Calculated properties

4H-SiC(000-1), with one H on each top C atom, etch step (*Si)3CH + H2O(g) → (*Si)2CH2 + *Si(OH) (H2O breaking the C-Si back bond), 0.98 nm² cell by HSE06-D3(BJ)//r²SCAN+rVV10 (remark: on the hexagonally stacked one of this polytype's two terraces) -> calculated initial thin-slab band gap including surface states 3.52 eV, HOMO level of the slab before the etch step (E_vac = 0) -4.45 eV, E_LUMO (slab, before reaction, vs. vacuum) -0.93 eV
the reaction NH2* → NH* + H* on Ir(100) by optB88-vdW//rev-vdW-DF2 (remark: not checked against measurements) -> reaction energy with each species adsorbed separately 0.24 eV